Q: What does ωB97M(2)//PBE0-D3(BJ) give for the gas-phase reaction SbH2(vinyl) → SbH2 + vinyl (remark: not checked against measurements)?
A: The bond dissociation enthalpy at 298 K is 276.6 kJ/mol.

Q: What does ωB97M(2)//PBE0-D3(BJ) give for the gas-phase reaction SbCl2(NH2) → SbCl2 + NH2 (remark: not checked against measurements)?
A: The bond dissociation enthalpy at 298 K is 289.6 kJ/mol.

Task: estimate the ωB97M(2)//PBE0-D3(BJ) result for the gas-phase reaction Co(CO)2(NO)(py) → Co(CO)(NO)(py) + CO (py: pyridine) (remark: this method missed its lab check; the functionals disagree widely).
Answer: bond dissociation enthalpy at 298 K 184.3 kJ/mol

Q: What does ωB97M(2)//PBE0-D3(BJ) give for the gas-phase reaction P(SiH3)Cl2 → PCl2 + SiH3?
A: The bond dissociation enthalpy at 298 K is 256.4 kJ/mol.

Q: What does ωB97M(2)//PBE0-D3(BJ) give for the gas-phase reaction InI2 → InI + I (remark: not checked against measurements)?
A: The bond dissociation enthalpy at 298 K is 94.9 kJ/mol.

Task: estimate the ωB97M(2)//PBE0-D3(BJ) result for the gas-phase reaction GaMe2(OMe) → GaMe(OMe) + Me (remark: not checked against measurements).
Answer: bond dissociation enthalpy at 298 K 318.0 kJ/mol

Q: What does CCSD(T)//PBE0-D3(BJ) give for the gas-phase reaction ZnClI → ZnCl + I?
A: The bond dissociation enthalpy at 298 K is 321.6 kJ/mol.

Task: estimate the CCSD(T)//PBE0-D3(BJ) result for the gas-phase reaction SbCl2(NiPr2) → SbCl2 + NiPr2 (remark: not checked against measurements).
Answer: bond dissociation enthalpy at 298 K 239.2 kJ/mol

Task: estimate the PBE0-D3(BJ) result for the gas-phase reaction NiCp2 → NiCp + Cp (remark: not checked against measurements).
Answer: bond dissociation enthalpy at 298 K 342.6 kJ/mol and reaction entropy at 298 K and 1 bar 205 J/(mol K)

Q: What does CCSD(T)//PBE0-D3(BJ) give for the gas-phase reaction Lu(NH2)3 → Lu(NH2)2 + NH2 (remark: not checked against measurements)?
A: The bond dissociation enthalpy at 298 K is 400.5 kJ/mol.

Task: estimate the PBE0-D3(BJ) result for the gas-phase reaction TiCl3(OiPr) → TiCl3 + OiPr (remark: not checked against measurements).
Answer: bond dissociation enthalpy at 298 K 388.1 kJ/mol and reaction entropy at 298 K and 1 bar 175 J/(mol K)

Task: estimate the PBE0-D3(BJ) result for the gas-phase reaction In(dmap)3 → In(dmap)2 + dmap (dmap: 1-dimethylamino-2-propoxo) (remark: not checked against measurements).
Answer: bond dissociation enthalpy at 298 K 318.8 kJ/mol and reaction entropy at 298 K and 1 bar 228 J/(mol K)

Task: estimate the PBE0-D3(BJ) result for the gas-phase reaction BMe2(NHtBu) → BMe2 + NHtBu (remark: not checked against measurements).
Answer: bond dissociation enthalpy at 298 K 520.2 kJ/mol and reaction entropy at 298 K and 1 bar 201 J/(mol K)

Task: estimate the PBE0-D3(BJ) result for the gas-phase reaction GeH3F → GeH3 + F.
Answer: bond dissociation enthalpy at 298 K 507.3 kJ/mol and reaction entropy at 298 K and 1 bar 136 J/(mol K)

Task: estimate the CCSD(T)//PBE0-D3(BJ) result for the gas-phase reaction Zn(NMe2)(OiPr) → Zn(OiPr) + NMe2 (remark: not checked against measurements).
Answer: bond dissociation enthalpy at 298 K 298.7 kJ/mol

Task: estimate the ωB97M-V//PBE0-D3(BJ) result for the gas-phase reaction GaBr3(SMe2) → GaBr3 + Me2S (remark: this method missed its lab check).
Answer: bond dissociation enthalpy at 298 K 104.7 kJ/mol, Gibbs energy of reaction at 298 K and 1 bar 58 kJ/mol, Gibbs energy of reaction at 500 K and 1 bar 24 kJ/mol and Gibbs energy of reaction at 700 K and 1 bar -10 kJ/mol

Q: What does ωB97M(2)//PBE0-D3(BJ) give for the gas-phase reaction SeH(OEt) → SeH + OEt (remark: not checked against measurements)?
A: The bond dissociation enthalpy at 298 K is 220.3 kJ/mol.

Q: What does PBE0-D3(BJ) give for the gas-phase reaction SbCl3(NH2Me) → SbCl3 + MeNH2 (remark: not checked against measurements)?
A: The bond dissociation enthalpy at 298 K is 54.7 kJ/mol and the reaction entropy at 298 K and 1 bar is 143 J/(mol K).

Task: estimate the r²SCAN-D4//PBE0-D3(BJ) result for the gas-phase reaction PH2(NH2) → PH2 + NH2 (remark: not checked against measurements).
Answer: bond dissociation enthalpy at 298 K 294.8 kJ/mol

Q: What does ωB97M(2)//PBE0-D3(BJ) give for the gas-phase reaction Ga(CH2SiMe3)Cl2 → GaCl2 + CH2SiMe3 (remark: not checked against measurements)?
A: The bond dissociation enthalpy at 298 K is 329.4 kJ/mol.

Task: estimate the ωB97M(2)//PBE0-D3(BJ) result for the gas-phase reaction PdMe2(PMe3)2 → PdMe(PMe3)2 + Me (remark: not checked against measurements).
Answer: bond dissociation enthalpy at 298 K 242.8 kJ/mol

Task: estimate the r²SCAN-D4//PBE0-D3(BJ) result for the gas-phase reaction Co(acac)(CO)2 → Co(acac)(CO) + CO (acac: acetylacetonato) (remark: this method missed its lab check; a ground state's spin is unsure).
Answer: bond dissociation enthalpy at 298 K 118.0 kJ/mol

Task: estimate the CCSD(T)//PBE0-D3(BJ) result for the gas-phase reaction InCl3(NCMe) → InCl3 + MeCN (NCMe: acetonitrile).
Answer: bond dissociation enthalpy at 298 K 87.5 kJ/mol

Task: estimate the ωB97M-V//PBE0-D3(BJ) result for the gas-phase reaction Ir(hfac)(cod) → Ir(cod) + hfac (cod: 1,5-cyclooctadiene, hfac: hexafluoroacetylacetonato) (remark: not checked against measurements).
Answer: bond dissociation enthalpy at 298 K 521.8 kJ/mol, Gibbs energy of reaction at 298 K and 1 bar 452 kJ/mol, Gibbs energy of reaction at 500 K and 1 bar 402 kJ/mol and Gibbs energy of reaction at 700 K and 1 bar 352 kJ/mol

Q: What does r²SCAN-D4//PBE0-D3(BJ) give for the gas-phase reaction Si(CH2tBu)F3 → SiF3 + CH2tBu?
A: The bond dissociation enthalpy at 298 K is 380.7 kJ/mol.

Task: estimate the ωB97M(2)//PBE0-D3(BJ) result for the gas-phase reaction TiCl(NMe2)3 → TiCl(NMe2)2 + NMe2 (remark: not checked against measurements).
Answer: bond dissociation enthalpy at 298 K 345.9 kJ/mol

Q: What does r²SCAN-D4//PBE0-D3(BJ) give for the gas-phase reaction Fe(CO)4(SMe2) → Fe(CO)3(SMe2) + CO (remark: this method missed its lab check; a ground state's spin is unsure)?
A: The bond dissociation enthalpy at 298 K is 167.6 kJ/mol.

Task: estimate the ωB97M-V//PBE0-D3(BJ) in PySCF result for the gas-phase reaction Cu(hfac)(PMe3) → Cu(hfac) + PMe3 (hfac: hexafluoroacetylacetonato) (remark: this method missed its lab check).
Answer: bond dissociation enthalpy at 298 K 176.3 kJ/mol

Task: estimate the ωB97M(2)//PBE0-D3(BJ) result for the gas-phase reaction AsCl2(OEt) → AsCl2 + OEt (remark: not checked against measurements).
Answer: bond dissociation enthalpy at 298 K 319.1 kJ/mol

Task: estimate the r²SCAN-D4//PBE0-D3(BJ) result for the gas-phase reaction Y(MeCp)3 → Y(MeCp)2 + MeCp (remark: not checked against measurements).
Answer: bond dissociation enthalpy at 298 K 367.0 kJ/mol

Q: What does ωB97M(2)//PBE0-D3(BJ) give for the gas-phase reaction AlMe2(NEt2) → AlMe2 + NEt2 (remark: not checked against measurements)?
A: The bond dissociation enthalpy at 298 K is 399.2 kJ/mol.

Task: estimate the r²SCAN-D4//PBE0-D3(BJ) result for the gas-phase reaction PH2(hmds) → PH2 + hmds (hmds: bis(trimethylsilyl)amido) (remark: not checked against measurements).
Answer: bond dissociation enthalpy at 298 K 302.7 kJ/mol